First-principles data

| Compound | Case | Method | Remark | Co 2p3/2 XPS peak position on a Fermi-referenced binding-energy scale calibrated with one measured line [eV] |
|---|---|---|---|---|
| bare Co(0001) | surface Co atom (bonded to 9 Co, and to O of the adsorbate; 0.1 Å above the adsorbate-free surface's top heavy atom; one of 3 alike) beside adsorbed atomic O, coverage 1.19 per nm² | r2SCAN ΔSCF on r2SCAN+rVV10 geometries | its calibration, in a metal, may not carry over; about the mean of a spin-split line | 778.44 |
| bare CoSi2(111) slab whose topmost trilayer is Si–Co–Si | surface Co atom (bonded to 7 Si, and to Ge of the adsorbate; 0.5 Å below the adsorbate-free surface's top heavy atom) beside reacted GeH4 (split into GeH2 (on Co and Si) and 2 × H (on Si)), surface coverage 0.91 nm⁻² | r2SCAN ΔSCF on r2SCAN+rVV10 geometries | its lab check passed, but had no case like this; its calibration, in a metal, may not carry over; other products may be lower | 778.64 |